RPBE-D3//r²SCAN+rVV10 run on NH₂ adsorbed on the clean α-Al₂O₃(0001) surface, coverage 0.73 per nm², intact (remark: not checked against measurements) finished: Ead (negative values indicate attraction to the surface) = -1.64 eV
rev-vdW-DF2 run on bare Cu(111) surface, ordered monolayer of the alkyne C20H38 (R-C≡CH → RCC* + ½ H2, R = octadecyl), 4.55 molecules per nm², 1 per cell finished: tail gauche bond count = 0 per cell, average number of bonds to the surface = 3 per molecule, average adsorbate–substrate bond length d(C–Cu) = 2.05 Å
rev-vdW-DF2 run on subsurface N interstitial in Mo(111), 1.9 N atoms/nm², most stable site 2.15 to 4.3 Å deep finished: vibrational wavenumber of N in the frozen host (lowest of its three modes) = 385 cm⁻¹, median of the three nitrogen vibration frequencies in the rigid-lattice approximation = 414 cm⁻¹, highest of the three N normal-mode frequencies in a rigid host = 812 cm⁻¹
HSE06 on r²SCAN geometries run on amorphous In-Ga oxide (In:Ga = 1:1), Ga atom (bonded to 4 O at 1.84 to 1.91 Å), defect-free, quenched sample 2 (remark: such values missed their lab check; a learned potential made the glass) finished: ⁷¹Ga quadrupolar coupling constant C_Q = 12.9 MHz